Calculated properties

Q: What does HSE06 give for the (100) surface of MoCoP [Pnma] (11.5 Å film)?
A: The density of states within about 0.2 eV of the Fermi level is 0.439 states/eV per atom.

Q: What does r2SCAN give for Ni6HfSb [P4/mmm]?
A: The lattice constant a is 3.702 Å and the lattice constant c is 7.345 Å.

Task: estimate the LC-ωPBE result for Bi2SrBaLi2 [C2/m].
Answer: volume 30.5 Å³ per atom

Task: estimate the HSE06 result for a (100)-oriented GaCuSr2O3S surface [P4/nmm] (film 5.8 angstroms in thickness) (remark: doubtful: it includes the strain energy of another functional's geometry).
Answer: surface energy 0.94 J/m²